DFT results

Task: estimate the transition-state theory with Eckart tunneling on PBE0-D3(BJ)//ωB97X-D3(BJ) result for the gas-phase protolysis Ru(Me-amd)2(CO)2 + (CH3)2NNH2 → Ru(CH3N(CH3)NH)(Me-amd)(CO)2 + HMe-amd (HMe-amd: N,N'-dimethylacetamidine, Me-amd: N,N'-dimethylacetamidinate) (remark: the same calculation in ωB97M-V missed its lab check on rates; overstated, as the saddle lies below the reactants).
Answer: common logarithm of the high-pressure limiting rate coefficient in cm³ molecule⁻¹ s⁻¹ at 100 °C -16.4, common logarithm of the high-pressure limiting rate coefficient in cm³ molecule⁻¹ s⁻¹ at 200 °C -14.8, common logarithm of the high-pressure limiting rate coefficient in cm³ molecule⁻¹ s⁻¹ at 300 °C -14.3 and common logarithm of the high-pressure limiting rate coefficient in cm³ molecule⁻¹ s⁻¹ at 400 °C -14.5

Task: estimate the LAK on r2SCAN geometries result for oxygen-doped 4H-SiC (P6_3mc) with [O_Si] = 7.6×10²⁰ cm⁻³ (1.56% of that sublattice) (neutral dopants in a periodic cell, on a hexagonal site adjacent to 4 C, pure-host r2SCAN lattice, site symmetry m, spin-orbit coupling excluded) (remark: not checked against measurements; another form is close in energy, and other methods may prefer it).
Answer: total moment μ_tot per dopant 2 Bohr magnetons, on-site magnetic moment of oxygen 0.13 Bohr magnetons and magnetic moment on the atoms neighboring O 0.81 Bohr magnetons

Task: estimate the rev-vdW-DF2 result for the reaction Co(tmeda)* → Co(CH3N(CH2)CH2CH2N(CH3)CH3)* + H* on Al/Co-terminated CoAl(110) precovered with 5.5 AlCl per nm² (0.91 nm² cell, tmeda: tetramethylethylenediamine) (remark: this method puts whole depositions too far uphill; an adsorbed state may be short-lived).
Answer: surface reaction energy ΔE, each adsorbate in its own cell -0.07 eV

Task: estimate the one-shot HSE06 on r2SCAN+rVV10 orbitals and geometries result for a t-Hf₀.₅Zr₀.₅O₂ (101) slab in vacuum (P42/nmc, 6 cation layers) (indexed on a 3.6 × 3.6 × 5.2 Å cell, Hf and Zr in alternate planes, with 2 H2O taken up on each face, doped with 2 Y for Hf and 1 O vacancy per 45 Å² cell, dopants in the middle layers) (remark: not checked against measurements).
Answer: doping reaction energy (reactant: bixbyite Y₂O₃, by-product: monoclinic HfO₂) -0.311 eV per Y